Q: What does DFT (PBEsol) give for Pd2Ni2GeSi3 (Pm) (+2% biaxial strain in the (001) plane)?
A: The lattice constant a is 5.512 Å, the lattice constant b is 3.496 Å, the lattice constant c is 5.747 Å, the density is 7.304 g/cm³, the mean distance to the nearest neighbour is 2.358 Å and the shortest distance from Ni to its first shell of neighbours is 2.359 Å.

Q: What does PET-OMat-S (machine-learned potential) give for GeFe2O4 (I-42m) (remark: not the ground state; doubtful: it relaxed to a cell whose proportions differ from the given one's by over 8%)?
A: The bulk modulus is 76 GPa.
When GeFe2O4 (Fd-3m) is measured, the bulk modulus is 196 GPa.

Q: What does hybrid DFT (HSE06) give for LaCuS2 (P21/c) (+2% uniaxial strain along [010], other dimensions held)?
A: The calculated band gap is 2.16 eV.

Q: What does SevenNet-0 (machine-learned potential) give for LiBiTi2O6 (Pmm2) (+2.4% uniaxial strain along [100], other dimensions held)?
A: The energy relative to the unstrained cell is 3.452 meV/atom and the uniaxial stress, positive in tension is 3.335 GPa.